Calculated properties

With r²SCAN molecular dynamics, we obtain for one impact of a neutral 50 eV Ar atom on α-quartz SiO2(0001) with 9.7 geminal silanols per nm² (incident along the normal, aimed at a point 0.1 Å from the highest Si atom, on a line that passes 1.36 Å from O at the top and 1.42 Å from O 0.2 Å below the top, slab at 0 K, depths below the host's highest atom, negative above it) (remark: one trajectory, not a mean) an instantaneous separation r between the projectile and its nearest neighbour at 36 fs of 2.16 Å, an instantaneous separation r between the projectile and its nearest neighbour at 59.4 fs of 2.16 Å, an instantaneous separation r between the projectile and its nearest neighbour at 82 fs of 2.21 Å, an instantaneous separation r between the projectile and its nearest neighbour at 104.8 fs of 2.49 Å, an instantaneous separation r between the projectile and its nearest neighbour at 127.7 fs of 2.76 Å and an instantaneous separation r between the projectile and its nearest neighbour at 149.6 fs of 3.22 Å.
Calculations on Ga-on-Si substitution near the SiO2/polar Al0.25Ga0.75N interfaces (amorphous SiO2 on Al0.25Ga0.75N(000-1) (N face), interface no. 2, 5.8 Å from the interface into the SiO2, site with 4 O nearest neighbours) with TASK (remark: one site in one model; includes a wider rearrangement of the stack; involves a charge at which the stack's own anions bond to each other; not converged with the cell's size; the same calculation in HSE06 missed its lab check) yield an effective correlation energy U for defect charge q = +1 of 0.18 eV.
Calculations on an In atom (neighbours O at 2.10, 2.11, 2.14, 2.19, 2.24 and 2.34 Å; nearest metal Ga at 2.94 Å; 8.13 Å from the defect) at an O vacancy holding one H (charge 0; as H on metal; the missing O was bonded to 2 Ga and 2 Zn; nearest metals Zn at 1.7 Å, Zn at 2.0 Å, Ga at 2.2 Å, Ga at 2.4 Å and Zn at 3.4 Å) in amorphous form of InGaZnO4 with r2SCAN (remark: a learned potential made the glass; this form is never the stable one in HSE06) yield a s contribution to the local spin moment in the PAW sphere of 0.002 electrons, a p contribution to the atom's net spin in its projector augmented-wave (PAW) sphere of 0.001 electrons and a d spin density integrated over the atom's PAW sphere of 0.001 electrons.
Calculations on the band of the rock of NH2 bonded to Si (mixed with the Si-N stretch of NH2 bonded to Si; the lower in wavenumber of 2 such; 3 modes per cell) at the reacting site before the step N-H* + SiMe3(NMe2) → N-SiMe3* + HNMe2 on amorphous Si3N4 with 4.3 NH2 and 4.3 NH per nm² (1.2 nm² cell) with r²SCAN+rVV10 (remark: one small patch, and a learned potential made the glass) yield a participation of the named motion in the band of 70 %.
With PBEsol on HSE06 geometries, we obtain for substitutional titanium on the hafnium site paired with hydrogen in an interstitial position in o-HfO2 (Pca2_1, No. 29) (charge -3, spin 1, about C1 symmetry, nucleus: Hf with 7 O at 2.05 to 2.22 Å, 3.46 Å from the atom with the most spin) (remark: the electron may be partly the host's own) a net spin within the atom's Voronoi cell of 0.017 electrons.
Calculations on a Ga atom (bonded to 4 O at 1.83 to 1.87 Å) (the higher in coupling of 2 such) in amorphous In-Ga-Zn-O (In:Ga:Zn = 2:1:3) (defect-free, melt-quenched sample 4) with r²SCAN with semicore states (remark: such values missed their lab check; a learned potential made the glass) yield a nuclear quadrupole coupling constant C_Q of ⁷¹Ga of 16.1 MHz.
With r²SCAN molecular dynamics, we obtain for one impact of a neutral 25 eV F atom on F-Si(100)(2×1) with one Si-F bond on each dimer atom (normal incidence, aim point 0.1 Å from the highest-lying Si, line–atom distances 0.59 Å (F, 1.5 Å above top) and 0.10 Å (Si, at top), 0 K slab, depth = distance below the highest host atom, negative when above) (remark: one trajectory, not a mean) an instantaneous separation r between the projectile and its nearest neighbour at 0.6 fs of 2.83 Å, an instantaneous separation r between the projectile and its nearest neighbour at 4.5 fs of 2.22 Å, an instantaneous separation r between the projectile and its nearest neighbour at 8.5 fs of 1.63 Å, an instantaneous separation r between the projectile and its nearest neighbour at 12.8 fs of 1.18 Å, an instantaneous separation r between the projectile and its nearest neighbour at 16.9 fs of 1.26 Å and an instantaneous separation r between the projectile and its nearest neighbour at 18.7 fs of 1.48 Å.
Calculations on interstitial hydrogen just below the molybdenum (100) surface (1.3 H atoms/nm², lowest-energy site 2.15–4.3 Å below the surface) with BEEF-vdW on rescaled rev-vdW-DF2 geometries (remark: the same calculation in rev-vdW-DF2 missed its lab check on pure metals) yield a relative energy (on-surface hydrogen taken as zero) of 1.24 eV.
Calculations on substitutional lead on the zinc site in zinc-blende ZnSe with r2SCAN yield a Bader charge of the Pb atom in charge state +2 of 1.03 e, a Bader charge of the Pb atom in charge state +1 of 0.94 e and a Bader charge of the Pb atom in charge state 0 of 0.88 e.
With DD-PBE0 on HSE06 geometries, we obtain for Ge on Si's site next to O on C's site in 4H-SiC (P63mc) (4H polytype, charge +1, spin 1/2, on the hexagonal site of C and the quasi-cubic site of Si, about Cs symmetry, nucleus: Si with 4 C at 1.86 to 1.89 Å, 2.96 Å from the atom with the most spin) a net spin within the atom's Voronoi cell of 0.025 electrons.
Calculations on SiF2I2(a) → SiFI2(a) + F(a) on CoSi2(110)-Co/Si with RPBE//rev-vdW-DF2 (remark: the path may rise further; only an estimate, as no saddle converged) yield an apparent activation barrier, referenced to the gas-phase reactant of 0.24 eV.
Calculations on an O atom (bonded to H and C, and to Ga of the surface; donating an H bond to O) of intact adsorbed hexafluoroacetylacetone (enol) on pristine β-Ga2O3(010) (at a coverage of 0.73/nm²) with r²SCAN ΔSCF on r²SCAN+rVV10 geometries (remark: its lab check passed, but had no case like this; the surface is metastable, as it has a lower form; at best metastable, as a reacted form is lower; a bond of the surface opens) yield an O 1s core-level binding energy (CLBE, from the surface's pre-adsorption vacuum level, aligned to one measured peak) of 539.51 eV, a ΔBE(O 1s) vs. the substrate peak of 3.17 eV, an O 1s BE shift from the substrate line (initial-state part only) of 2.30 eV and a screening component of the substrate-referenced oxygen 1s binding-energy shift of 0.87 eV.
With r2SCAN, we obtain for chromium solute at the Σ11[1-10](113) symmetrical tilt grain boundary in face-centered cubic copper (one solute per 0.85 nm² of GB, occupying the Cu site that is most compressed) (remark: this method missed its lab check) an E_seg vs. substitutional solute in bulk Cu (E_seg < 0: segregation favored) of 0.05 eV.
With LC-ωPBE-D3(BJ)/SMD//B3LYP-D4, we obtain for the reaction of the F⁻ anion with SiF3–OSiH3 (model compound for SiO2) that cleaves the Si–O linkage in water (associative pathway, 6 additional explicit waters, etchant concentration 1 mol/L) (remark: this method missed its lab check; the change with temperature is unreliable) a decadic logarithm of the Eyring–Polanyi rate per bond in s⁻¹ at 80 °C with etchant at 1 mol dm⁻³ of 7.8.
Calculations on Fe/Ru(0001) (single adatom) with PBEsol (remark: the same calculation in r2SCAN+rVV10 missed its lab check on metal adatoms) yield an energy of adsorption from the free atom (negative for stable adsorption) of -4.885 eV.
Calculations on Re on Zn's site in MgZnO2 (Pmc21) (an ordered alloy, with the pure elements as reservoirs) with r²SCAN with HSE06 band edges (remark: an unsure finite-size correction; not checked against measurements) yield a defect formation energy at mid-gap of 2.49 eV and a most stable charge state with the Fermi level at midgap of 3 e.
Calculations on the reaction of the F⁻ anion with GeH2F–SiH3 (model compound for SiGe) that cleaves the Ge–Si linkage in water (direct reaction in 1 M etchant without forming an adduct, 3 extra explicit solvent waters) with DLPNO-CCSD(T)/CBS//B3LYP-D4 plus ωB97M-V/SMD solvation (remark: this method missed its lab check) yield a relative Gibbs energy of the pre-reactive complex (25 °C, separated reactants as zero) of 39.4 kJ mol⁻¹, a Gibbs energy of the first transition state relative to the separated reactants (Ge-F forms, Ge-O forms and Ge-Si breaks, 25 °C) of 159.5 kJ/mol, a free energy at 25 °C of the bond-cleaved intermediate with a new group on the centre, relative to the isolated reactants of 152.5 kJ mol⁻¹, a relative Gibbs energy of TS2 (hydrogen transfer, 25 °C, separated reactants as zero) of 156.3 kJ mol⁻¹ and a ΔG(separated reactants → product complex) at 25 °C of 3.9 kJ mol⁻¹.
Calculations on a single Ni adatom at an A step (with a square microfacet) of Au(111) with transition-state theory on PBEsol with r²SCAN+rVV10's prefactor (remark: the same calculation in r2SCAN+rVV10 missed its lab check on barriers) yield a step-edge diffusion hop rate per path along the lower side of the step at 25 °C of 0.62 s⁻¹, a step-edge diffusion hop rate per path along the lower side of the step at 100 °C of 240 s⁻¹, a step-edge diffusion hop rate per path along the lower side of the step at 250 °C of 220000 s⁻¹ and a step-edge diffusion hop rate per path along the lower side of the step at 400 °C of 9.5e+06 s⁻¹.
With HSE06 on r²SCAN geometries, we obtain for an In atom (bonded to 6 O; 2.76 Å from the defect) at interstitial H (charge +1; as a hydroxyl; nearest metals Zn at 2.5 Å, Zn at 2.5 Å, Zn at 2.5 Å, In at 2.7 Å and In at 2.8 Å) in indium zinc oxide (amorphous, 1 In per 1 Zn) (remark: such values missed their lab check, which had only other elements; a learned potential made the glass; includes a lasting rearrangement of the glass) a ¹¹⁵In NMR quadrupolar coupling parameter C_Q of -111 MHz.
With LDA on r²SCAN+rVV10 geometries, we obtain for an m-Hf0.5Zr0.5O2 (101) slab in vacuum (P21/c, 8 cation layers) (2 H2O adsorbed on each side of the slab per 41 Å² cell, alternating Hf and Zr cation planes) (remark: the same calculation in r2SCAN+rVV10 missed its lab check) a surface energy per unit area (mean of both faces, relative to the crystal and free H2O at 0 K) of 0.2 J m-2 and a ΔE per adsorbed H2O with respect to the clean film (negative when adsorption is favored) of -2.151 eV.
With HSE06 on r²SCAN geometries, we obtain for an O atom (bonded to 4 Zn; 2.80 Å from the defect) at an O vacancy holding one H (charge +1; as H on metal; the missing O was bonded to 1 Ga and 3 Zn; nearest metals Ga at 1.9 Å, Zn at 2.0 Å, Zn at 2.5 Å, Zn at 2.6 Å and Zn at 3.5 Å) in gallium zinc oxide (amorphous, 1 Ga per 2 Zn) (remark: such values missed their lab check; a learned potential made the glass) a nuclear quadrupole coupling constant C_Q of ¹⁷O of -1.89 MHz.
With r2SCAN, we obtain for F on N's site next to Mn on Ga's site in wurtzite GaN (P63mc) (charge +2, Cs symmetry, atom: the defect's F, with 3 Ga and 1 Mn as neighbours) a largest eigenvalue of the on-site force-constant matrix (all other atoms held fixed) of 4.34 eV/Å², a self-force constant along the middle principal axis with the rest of the lattice frozen of 4.28 eV/Å² and a lowest eigenvalue of the single-atom Hessian (all other atoms frozen) of 4.07 eV/Å².
With RPBE, we obtain for substitutional fluorine on the sulfur site paired with substitutional nitrogen on the sulfur site in 2H-MoS2 (P6_3/mmc, No. 194) (2H, expt. lattice constants, q = -1, Cs defect symmetry) an average N–Mo bond length over 3 bonds to the defect N of 1.984 Å and an average F–Mo bond length over 2 bonds to the defect F of 2.220 Å.
With r²SCAN molecular dynamics, we obtain for one impact of a neutral 25 eV Ar atom on initially bare TiN(100), after 2.8 exchanges per nm² of N for 3 Cl (incident along the normal, aimed at a point 0.1 Å from the highest Ti atom, on a line that passes 0.10 Å from Ti at the top and 0.09 Å from N 1.9 Å below the top, slab at 0 K, depths below the host's highest atom, negative above it) (remark: one trajectory, not a mean) an E_kin of the projectile at 48.5 fs of 2.58 eV, an E_kin of the projectile at 64.8 fs of 3.18 eV, an E_kin of the projectile at 81.5 fs of 3.23 eV, an E_kin of the projectile at 98.2 fs of 3.20 eV, an E_kin of the projectile at 115.1 fs of 3.19 eV and an E_kin of the projectile at 131.9 fs of 3.17 eV.
Calculations on an N atom (bonded to 2 C and Hf, and to Ni of the surface) of intact adsorbed Hf(NEtMe)4 on bare (010) surface of NiSi (space group Pnma, b < a and b < c) (at a coverage of 0.44/nm²) with RPBE ΔSCF on r²SCAN+rVV10 geometries (remark: not checked against measurements; the thin slab distorts; the surface is metastable, as it has a lower form) yield a core-level N 1s binding-energy shift (relative to N bonded to 2 C and Hf in gaseous Hf(NEtMe)4, after adding the adsorbate-free surface's work function) of 0.63 eV.
Calculations on substitutional calcium on the aluminum site paired with substitutional zirconium on the aluminum site in corundum (Al2O3) (charge +1, spin 1/2, about C1 symmetry, nucleus: Al with 6 O at 1.80 to 2.01 Å, 1.97 Å from the atom with the most spin) with HSE06 (remark: the isotropic part lacks core polarization) yield an isotropic hyperfine parameter a for ²⁷Al of -15.7 MHz and a ²⁷Al anisotropic hyperfine constant b (A∥ = a + 2b) of -0.57 MHz.
Calculations on the reaction Hf(NH3)Cp2Cl2* → Hf(HCl)(NH2)Cp2Cl* on Hf/N-terminated HfN(100) with harmonic transition-state theory on RPBE//rev-vdW-DF2 (remark: the barrier may be far too high, as the path may not begin at the reactant's lowest pose; only an estimate, as no saddle converged) yield a lg(k_fwd/s⁻¹) at 200 °C of -11.9, a lg(k_fwd/s⁻¹) at 300 °C of -7.5 and a lg(k_fwd/s⁻¹) at 400 °C of -4.4.
Calculations on an N atom (in N2, which has no bond to the surface; bonded to N; one of 2 alike) of reacted N2O (split into N2 (with no bond to the surface) and O (on Al)) on bare Al(111) (coverage 0.91 per nm²) with r²SCAN on r²SCAN+rVV10 geometries (remark: other products may be lower) yield a ground-state QTAIM charge of N of 0.00 e.
Calculations on substitutional carbon on the oxygen site in tetragonal perovskite PbTiO3 (Wyckoff position 2c, coordinated by 2 Ti at an average distance of 1.97 Å) with DD-RSH-CAM yield a nearest-neighbor C-O distance (charge state +6) of 1.26 Å and an off-center distance of the C dopant, charge state +6 of 2.07 Å.
With PBEsol ΔSCF on r²SCAN+rVV10 geometries, we obtain for a Si atom (in HISi; bonded to H and I, and to 2 O of the surface) of reacted SiH2I2 (split into H3IO2Si (with H2O2 from the slab, with no bond to the surface), H (on Ge) and I (on Ge)) on Ge(100)-(2×1), with one OH and one H on each dimer, and every OH on the same side of the row (coverage 0.78 per nm²) (remark: its lab check passed, but had no case like this; other products may be lower) a Si 2p3/2 core-level binding energy (CLBE, from the surface's pre-adsorption vacuum level, aligned to one measured peak) of 106.66 eV.
With r²SCAN+rVV10, we obtain for a surface Al atom (bonded to 3 N, and to I of the adsorbate; 0.1 Å below the adsorbate-free surface's top heavy atom) beside reacted SiH2I2 (split into H2ISi (on Al and N) and I (on Al)) on clean AlN(10-10) surface (at a coverage of 1.08/nm²) (remark: other products may be lower) a shortest Al–N bond length of 1.76 Å, a longest Al–N bond of 1.88 Å and a distance from surface Al to the bonded I atom of the adsorbate of 2.66 Å.
Calculations on a Janus monolayer of SnS-type SnGeTe2 with the GeTe half above and the SnTe half below (displacement switched to the zigzag direction, polar lattice kept) with r²SCAN+rVV10 (remark: not checked against measurements) yield an energy relative to the polar phase of 90.74 meV per 4-atom cell.